Calculated properties

When monoclinic ordered WS1.75Se0.25 in Cm is calculated with PBE+D3(BJ), the average volume per atom is 17.7 Å³ per atom.